Calculated properties

crystal & space group & case & method & volume [Å^3/atom] \\
\hline
BaPbHf2O6 & Pmm2 & - & DFT-LDA & 13.8 \\
ordered Nb$_{0.75}$Ta$_{0.25}$O$_{2}$ & Cmmm & - & GGA-PBEsol & 11.7 \\
ordered Ge$_{0.5}$Si$_{2.5}$N$_{4}$ & Pm & +2% strain applied along the [010] axis & r²SCAN & 10.8 \\
ordered AlAs$_{0.5}$P$_{0.5}$ & P3m1 & biaxially strained by -1.5% in the (10$\bar{1}$0) plane & GFN1-xTB (tight binding) & 21.0 \\